First-principles data

## O4PbZn2 in Imma, (110) surface
r2SCAN results
surface energy: 0.94 J m-2

## BiCd2Cl7 in P21, (102) surface
r2SCAN+rVV10 results
surface energy: 0.16 J m-2